First-principles data

[N12] InAlAs2 in Amm2, S substituting for As (next to 1 As), 1 in 18 (remark: doubtful: it includes the strain energy of another functional's geometry): substitution energy = 0.01 eV
[r²SCAN+SOC] Sn₇Ge₂Si₅ in R3m, arsenic substitutional on germanium (next to 1 Si and 3 Sn), 1 in 6 (remark: doubtful: it includes the strain energy of another functional's geometry): substitution energy = 0.42 eV
[LDA] SC16 gallium arsenide, germanium substitutional on arsenic, 1 in 16 (remark: doubtful: it includes the strain energy of another functional's geometry): substitution energy = 0.75 eV
[PBEsol] Ru₂B₃ in P6₃/mmc, phosphorus substitutional on boron (6-fold site), 1 in 24: substitution energy = 0.87 eV
[r²SCAN+rVV10] Ta₃W₂Fe in P4/mmm, copper substitutional on iron, 1 in 4 (remark: doubtful: it includes the strain energy of another functional's geometry): substitution energy = 0.65 eV
[optB88-vdW] molybdenum (Mo), titanium on a lattice site, 1 in 32 (remark: doubtful: it includes the strain energy of another functional's geometry): substitution energy = -0.97 eV
[mBEEF] IrNi in R3̄m, copper substitutional on nickel, 1 in 16 (remark: doubtful: it includes the strain energy of another functional's geometry): substitution energy = 0.27 eV
[HSE06+D3(BJ)] HfZr2TiS8 in P1, Se substituting for S (site 8 of 8), 1 in 16 (remark: doubtful: the cell isn't fully relaxed): substitution energy = 0.55 eV
[PET-OMat-S (machine-learned potential)] HfPdCuGa in F4̄3m, zirconium substitutional on hafnium, 1 in 8: substitution energy = -0.10 eV
[HSE06] RuPt12Pd3 in P4/mmm, Au substituting for Pt (site 4 of 5), 1 in 24: substitution energy = 0.49 eV
[HSE06] Cu₂HgSnSeTe₃ in Cm, arsenic substitutional on selenium, 1 in 4 (remark: doubtful: it includes the strain energy of another functional's geometry): substitution energy = 1.20 eV
[LDA] ZrCu₄Al in F4̄3m, silicon substitutional on aluminum, 1 in 4 (remark: doubtful: it includes the strain energy of another functional's geometry): substitution energy = 0.98 eV
[PBEsol] ZrIrIn₅ in P4/mmm, yttrium substitutional on zirconium, 1 in 4: substitution energy = -1.10 eV
[PBEsol] Ru₂Al₃ in I4/mmm, lithium substitutional on aluminum (next to 6 Al and 8 Ru), 1 in 15: substitution energy = 2.19 eV
[r2SCAN] MnIr3Al2 in P-3m1, Hg substituting for Al, 1 in 12 (remark: doubtful): substitution energy = 4.09 eV
[PBEsol] ScFeGe in I4/mmm, Si substituting for Ge, 1 in 10: substitution energy = -0.24 eV
[r²SCAN+rVV10] chalcopyrite zinc tin arsenide, magnesium substitutional on zinc, 1 in 8: substitution energy = -0.52 eV
[mBEEF] ordered Sn₀.₈Ge₀.₂Se₂ in P3̄m1, indium substitutional on tin (site 2 of 2), 1 in 12 (remark: doubtful: it includes the strain energy of another functional's geometry): substitution energy = 0.57 eV
[GAM] SnGe2Si3N8 in R-3m, O substituting for N (next to 1 Ge and 3 Si), 1 in 16 (remark: doubtful: it includes the strain energy of another functional's geometry): substitution energy = -1.80 eV
[r2SCAN] LaRhSb₂ in C2/m, nickel substitutional on rhodium, 1 in 8: substitution energy = 0.28 eV
[PET-MAD-S 1.6 (machine-learned potential)] anatase titanium dioxide in I4₁/amd, hafnium substitutional on titanium, under -1% of biaxial strain in the (001) plane, 1 in 10: substitution energy = -0.89 eV
[MACE-MPA-0 (machine-learned potential)] tin disulfide (SnS₂) in Fd3̄m, iodine substitutional on sulfur, 1 in 32: substitution energy = 0.28 eV
[rMS-RPBEl] TaWGeSi₃ in P4mm, niobium substitutional on tungsten, 1 in 4 (remark: doubtful: it includes the strain energy of another functional's geometry): substitution energy = -0.69 eV
[PET-MAD-S 1.6 (machine-learned potential)] B1 zirconium carbide, fluorine substitutional on carbon, 1 in 16: substitution energy = -4.20 eV